Simulation summary

Calculations on PbZnS2 [Pmmn] with PBEsol yield a hole mass (harmonic mean over directions) of 0.298 m_e.
Calculations on InCu2ScO4 [C2/m] (-3% biaxial strain in (001), no Poisson relaxation) with PBE (remark: doubtful) yield a hole mass (harmonic mean over directions) of 2.903 m_e.
Calculations on Al3PAs2 [P3m1] (biaxially strained by +0.5% in the (11-20) plane) with PBE yield a hole mass (harmonic mean over directions) of 0.289 m_e, an energy relative to the unstrained cell of 0.514 meV/atom and a mean in-plane stress, positive in tension of 0.757 GPa.
Calculations on PbBi2TiO6 [R3] with r²SCAN yield a hole mass (harmonic mean over directions) of 0.852 m_e.